First-principles data

BEEF-vdW gives the As$_{\mathrm{N}}$ defect in CaF2-type uranium dinitride (site fraction 1/32) a ΔE$_{sub}$ of 4.19 eV.
HSE06 predicts that the Pd$_{\mathrm{La}}^{×}$ defect (12-fold site) in tetragonal lanthanum palladium germanide (La$_2$Pd$_5$Ge$_2$) (space group P4/mmm) (36-atom supercell, elemental reference states) (remark: doubtful: it includes the strain energy of another functional's geometry) has a formation enthalpy of 3.10 eV.
r2SCAN+rVV10 gives the (110) surface of NbVRu2 (space group P4/mmm) (6.2 Å film) a WF of 4.75 eV.
optB86b-vdW gives a nanosheet of tetragonal nickel gallium selenide (Ni$_5$GaSe$_2$) (space group I4/mmm) (2-layer-thick film) a WF of 4.92 eV.
PET-MAD-S 1.6 (machine-learned potential) gives triclinic Hg$_4$Mg$_2$Se$_5$S (space group P1) a transverse sound velocity v$_t$ of the polycrystalline aggregate of 1.500 km/s and a Debye temperature Θ$_D$ from the average sound velocity of 165.8 K.
PBEsol gives a neutral Cd vacancy (site 1 of 2) in CdZnS2 (space group Cm) (32-atom cell) (remark: doubtful: the moment doesn't fit the electron count, so bands are partly filled on this k-mesh) a net magnetic moment of the simulation cell (spin only) of 0.865 μB and a largest on-site spin moment of 0.110 μB.
HSEsol+SOC predicts that the (0001) surface of TaSn2 (space group P6422) (14.8 Å film) has a DOS within ~0.2 eV of E$_F$ of 0.498 states/eV per atom.
PBEsol gives the Sc$_{\mathrm{Pt}}^{×}$ defect in trigonal intermetallic CaScPt$_2$Ga$_2$ (space group P$\bar{3}$m1) (36-atom supercell, elemental reference states) a formation enthalpy of 2.32 eV.
PBEsol gives orthorhombic intermetallic SrCa$_5$Zn$_6$ (space group Cmmm) a calculated electronic band gap of 0.00 eV.
HISS gives the (001) face of cubic MnTiF$_6$ (manganese fluorotitanate) (space group Fm$\bar{3}$m) (11.9 Å thick film) (remark: doubtful: it includes the strain energy of another functional's geometry) a specific surface energy of 0.30 J/m^2.
PET-OMAD-S (machine-learned potential) predicts that tetragonal intermetallic Ca$_3$Ag$_2$Ga (space group P4/mmm) has an isotropic shear modulus μ (Hill approximation) of 20.59 GPa, an isotropic Young's modulus in the Voigt–Reuss–Hill (VRH) scheme of 52.69 GPa, an elastic stiffness constant C$_{11}$ of 55.96 GPa, an elastic stiffness constant C$_{12}$ of 29.89 GPa, an elastic stiffness constant C$_{13}$ of 32.09 GPa and an elastic stiffness constant C$_{33}$ of 58.70 GPa.
optB86b-vdW predicts that the Cl$_{\mathrm{S}}$ defect in orthorhombic titanium sulfide (Ti$_3$S) (space group Cmcm) (site fraction 1/6) (remark: doubtful: it includes the strain energy of another functional's geometry) has a ΔE$_{sub}$ of 2.26 eV.